Simulation summary

When pyrochlore lanthanum dititanate ((001) in-plane biaxial strain of +1%) is calculated with DFT (PBE), the electron effective mass is 0.94 m_e.
We ran DFT (PBE) on galena (PbS) (space group Fm-3m) and found that its density is 7.344 g/cm³, its mean distance to the nearest neighbour is 3.002 Å, its lattice constant a is 6.004 Å and its mean distance from the S site to its 6 nearest neighbours is 3.002 Å. Experimentally, it has a density of 7.5 g/cm³ (300 K) and a = 5.935 Å (rock salt, 300 K).